Simulation summary

DFT-r2SCAN gives RbKNaAlH₂F₄ in No. 131 a mass density of 3.07 g cm⁻³, an energy above the lowest-energy combination of other phases of 17 meV/atom and an atomisation energy per atom of 3.85 eV per atom.

r2SCAN+rVV10 gives intermetallic InBi₃ in No. 166 a mass density of 9.66 g cm⁻³, an energy above the lowest-energy combination of other phases of 56 meV/atom, an atomisation energy per atom of 2.54 eV per atom and a Fermi-level density of states of 0.55 per eV per atom.

r2SCAN+rVV10 predicts that YTe₂S in No. 63 has a mass density of 5.84 g cm⁻³, an energy above the lowest-energy combination of other phases of 85 meV/atom, an atomisation energy per atom of 4.39 eV per atom and a Fermi-level density of states of 0.15 per eV per atom.

DFT-r2SCAN gives intermetallic RuZn₅ in No. 71 a mass density of 8.71 g cm⁻³, an energy above the lowest-energy combination of other phases of 29 meV/atom, an atomisation energy per atom of 2.40 eV per atom and a Fermi-level density of states of 0.31 per eV per atom.